Computed values

| Formula | Space group | System | Method | Remark | Result | expt. |
|---|---|---|---|---|---|---|
| AlB3N4 | No. 160 | - | r²SCAN | - | cell volume per atom 7.0 Å³/atom | - |
| Pd7PbAs2 | I4/mmm | - | PET-OMat-S (machine-learned potential) | without LO-TO splitting | top zone-centre optical mode 209 cm^-1 | - |
| Pd5Pt2 | No. 12 | +2% biaxial strain in the (001) plane | r²SCAN | - | cell volume per atom 15.2 Å³/atom | - |
| Li4NCl | No. 166 | +3% biaxial strain in the (10-10) plane | PBEsol | without LO-TO splitting | top zone-centre optical mode 595 cm^-1 | - |
| MgZnS2 | P-4m2 | +0.75% biaxial strain in the (001) plane | evGW0@PBEsol | - | calculated Eg (direct) 4.182 eV | - |
| CdCa2PSb | No. 36 | +1% uniaxial strain along [100] | GLLB-SC | - | calculated band gap Eg 1.56 eV | - |
| ReMnSr2O6 | No. 225 | at 16 GPa | PBEsol | doubtful | net magnetization 0.01 μB/atom | ReMnSr2O6 (double perovskite, P21/c) at ambient pressure: saturation moment per atom = 0.28 μB (4.2 K, at 5 T) |
| VHf2Si2 | No. 127 | - | PBEsol | - | cell volume per atom 16.1 Å³/atom | - |
| Bi2Sc4PSe | No. 123 | - | HISS | - | K0 81 GPa | - |
| SnHgBeSe4 | No. 82 | - | PET-OMAD-S (machine-learned potential) | - | lowest zone-center optical phonon frequency (negative if imaginary) 48.90 cm^-1 | - |
| Al5Ni3PtIr | No. 99 | +2.4% biaxial strain in the (001) plane | HSE12 | - | calculated band gap Eg 0.00 eV | - |
| NaClF6 | No. 166 | - | BEEF-vdW | doubtful | directional harmonic mean hole mass ⟨1/mh*⟩⁻¹ 4.455 m0 | - |
| VPt2S6 | P-3m1 | at 8 GPa | r2SCAN+rVV10 | - | N(E) within ~0.2 eV of EF 0.291 states/eV per atom; spin polarisation near the Fermi level 64.61 %; largest local spin magnetic moment μ_spin 1.440 μ_B | - |
| Co4VHf3 | No. 123 | - | PBEsol | - | N(E) within ~0.2 eV of EF 1.135 states/eV per atom; spin polarisation near the Fermi level 7.70 %; largest local spin magnetic moment μ_spin 0.928 μ_B; orbital magnetic moment of the most magnetic element 0.049 μ_B; shear modulus (VRH average) 48.54 GPa; Hill-averaged Young's modulus 132.5 GPa | - |
| Zn3Mg2S2O3 | No. 1 | - | PBEsol | - | electron band mass 0.21 m0 | - |
| Al2Rb2As2O | No. 12 | - | LAK | - | electron band mass 0.37 m0 | - |
| AuCu3-type In3Tm | - | - | HSE06 | - | net magnetization 0.25 μB/atom | - |
| NbMoCo | Cm | at 7.5 GPa | HSE06 | - | cell volume per atom 14.0 Å³/atom | - |
| CsCl-type AlRe | - | - | OFR2 | - | N(E) within ~0.2 eV of EF 1.033 states/eV per atom; average band velocity magnitude at EF 5.669 10⁵ m/s | - |
| Cu2AgNi2 | No. 107 | - | PET-OMat-S (machine-learned potential) | - | cell volume per atom 12.5 Å³/atom | - |
| Sn2Rh | No. 140 | +2% biaxial strain in the (110) plane | HSE06 | - | N(E) within ~0.2 eV of EF 0.257 states/eV per atom | - |
| Cr2SSe2 | No. 166 | - | HSE06 | - | largest local spin magnetic moment μ_spin 3.177 μ_B | - |
| Cs2Li4UO6 | P-3m1 | - | HSE06 | - | calculated Eg (direct) 4.194 eV | - |
| Bi2PbLa | No. 123 | - | PBEsol | - | calculated band gap Eg 0.00 eV | - |